DFT results

crystal	space group	case	functional	remark	result
La4Mg7Ge6	C2/m	(001) surface	r2SCAN meta-GGA	-	surface energy 0.9 J/m2
Bi3Zr2Te4	P-3	-	r2SCAN+rVV10	-	density 7.02 g/cm³; energy above competing phases 54 meV/atom; cohesive energy 3.94 eV/atom; states at Fermi level 0.31 per eV per atom
YCu2O4	C2/c	-	HSE06 hybrid DFT	-	calculated band gap 2.1 eV
In4Hf9N6	P-3m1	(0001) surface	r2SCAN meta-GGA	-	surface energy 0.7 J/m2
Rb2Si4O9	P31m	-	r2SCAN+rVV10	-	volume 17 Å³/atom
Tl12Ru12O41	I-4m2	-	HSE06 hybrid DFT	-	calculated band gap 0.3 eV
Ni3Pt2Ga10	R-3m	(01-12) surface, no spin	r2SCAN meta-GGA	-	surface energy 1.1 J/m2
PbMg39O40	P-1	-	the study of doping limits (r2SCAN, against HSE06's band edges)	-	p-type doping limit above the valence-band top -0.82 eV; n-type doping limit below the conduction-band bottom 4.27 eV
LuY4Co4Al3	Cmcm	(001) surface	r2SCAN meta-GGA	-	work function 3.1 eV
KNbTe2	P-6m2	-	r2SCAN+rVV10	-	net magnetic moment 0.0 μB/atom
Cs2KYH6	R-3m	-	r2SCAN meta-GGA	-	formation energy -0.4 eV/atom
FeNi2Pd3	Cmmm	-	r2SCAN meta-GGA	-	formation energy -0.1 eV/atom
Sc2ZrO	Cmmm	(100) surface	r2SCAN meta-GGA	-	surface energy 1.3 J/m2
TlBa2AgTe3	Cmce	-	r2SCAN+rVV10	-	volume 37 Å³/atom
BeSi2CN2	Cmc21	vanadium on the Be site	r2SCAN, against HSE06's band edges	-	defect's donor level, below the conduction-band bottom 1.61 eV; defect's acceptor level, above the valence-band top 3.66 eV; depth of V's deepest level 1.61 eV
LaMo6Te8	R-3	(11-23) surface	r2SCAN meta-GGA	-	surface energy 0.4 J/m2
Ba5(BO3)3Br	Pnma	-	r2SCAN+rVV10	-	volume 17 Å³/atom
Pd4Pb	I4/m	(121) surface	the study of adsorption in HSE06+D4 (starting from r2SCAN's structures)	-	adsorption energy of H by HSE06+D4 -0.83 eV; adsorption energy of S by HSE06+D4 -1.47 eV; adsorption energy of H less that of S by HSE06+D4 0.63 eV
Ag2HgSnTeSe3	Cm	-	r2SCAN+rVV10	-	density 6.46 g/cm³; energy above competing phases 31 meV/atom; cohesive energy 2.85 eV/atom
Li2TbYTe4	C2/m	-	r2SCAN+rVV10	-	volume 29 Å³/atom
Sr16AuZr7O30(O2)	P1	-	r2SCAN0	-	calculated least direct gap 4.29 eV; density 5.32 g/cm³; energy above competing phases 90 meV/atom
PbPt35S36	Pmm2	-	r2SCANh	-	calculated band gap 1.0 eV
BaCeTiN3	P21/c	-	r2SCAN meta-GGA	-	volume 17 Å³/atom
ZrTaVCo3Sn2Bi	Cm	(100) surface, non-spin-polarized	r2SCAN meta-GGA	may be polar	surface energy 1.8 J/m2